First-principles data

VNa2KO4 (I-42m), at 7.5 GPa | PET-MAD-S 1.6 (machine-learned potential) | lowest q = 0 optical phonon frequency ν_opt (minus sign if imaginary) 147.4 cm-1
K2RbTeH (P4/mmm) | DFT (PBEsol) | lowest q = 0 optical phonon frequency ν_opt (minus sign if imaginary) 51.99 cm-1 | mean high-frequency relative permittivity 3.982 | directionally averaged long-wavelength refractive index 1.996 | double refraction (ne − no) 0.008